DFT results

η-Cu2In (P63/mmc)
functional: LDA
density of states within about 0.2 eV of the Fermi level: 0.203 states/eV per atom